## CuAu-ordered Ga$_{2}$SbAs, biaxially strained by +0.8% in the (110) plane
DFT (PBE) results
frequency of the lowest Γ-point optical mode (negative values denote imaginary frequencies): 61.20 cm⁻¹

## Zn2AsBr in No. 160, +2.25% shear strain between [0001] and [1-100]
PET-OMat-S (machine-learned potential) results
remark: doubtful: it relaxed to a cell whose proportions differ from the given one's by over 8%
frequency of the lowest Γ-point optical mode (negative values denote imaginary frequencies): 38.46 cm⁻¹

## SnSi$_{5}$C$_{6}$ in P3m1
DFT (PBEsol) results
calculated band gap: 0.69 eV

## tetragonal perovskite lead titanate
DFT (PBEsol) results
remark: doubtful
ε$_{s}$: 77.6
experimental value: static permittivity = 200 (tetragonal perovskite, 298 K)